- amorphous Ge25S25Se25Te25: r2SCAN+rVV10 (remark: a learned potential made the glass) density (d) 4.144 g/cm^3, Young's modulus 16.5 GPa, mean coordination 2.53, bond length averaged over all bonds 2.408 Å, energy of formation ΔEf -0.147 eV atom⁻¹